Simulation summary

1. α-cristobalite SiO2(101) with 4.9 single silanols per nm², band of the antisymmetric C-H stretch of CH3 bonded to N (the 2nd highest in wavenumber of 3 such; 3 modes per cell) at the reacting site after the step Hf-O-H* + SiH(NMe2)3 → Hf-O-SiH(NMe2)2* + HNMe2 (earlier: HfCl4 binds at O-H and loses Cl as HCl, then H2O replaces the grafted group's Cl with OH, releasing HCl (three times)), 1.6 nm² cell: rev-vdW-DF2 (remark: not checked against measurements; the product may have lower forms) infrared intensity (per cell, field normal to the surface) 13 km/mol